DFT results

When a surface Al atom (bonded to 3 O, and to F of the adsorbate; 0.3 Å above the adsorbate-free surface's top heavy atom; one of 2 alike) beside the adsorbed product of the step MoF6 → MoF5* + F* on clean α-Al2O3(0001) slab (at a coverage of 0.73/nm²) is calculated with r2SCAN ΔSCF on r2SCAN+rVV10 geometries (remark: its lab check passed, but had no case like this; its calibration, in a metal, may not carry over; the product may have lower forms), the E_B(Al 2p3/2) (adsorbate-free surface E_vac = 0, calibrated to one experimental line) is 79.12 eV.